hybrid DFT (HSE06) run on o-HfO₂ [Pca2₁], Mg-vacancy pair (Mg_Hf–v_O), charge -1, spin 1/2, on the O site with 3 Hf at a mean 2.10 Å, about C1 symmetry, nucleus: Hf with 6 O at 2.01 to 2.23 Å, 3.56 Å from the atom with the most spin (remark: hardly checked against measurements for such a metal; the electron may be partly the host's own; the orbital term is left out, and may be large; the isotropic part lacks core polarization) finished: principal component of A(¹⁷⁷Hf) with the smallest absolute value = 88.8 MHz, principal component of A(¹⁷⁷Hf) with the second-largest magnitude = 91.8 MHz, ¹⁷⁷Hf A-tensor eigenvalue of largest magnitude = 122 MHz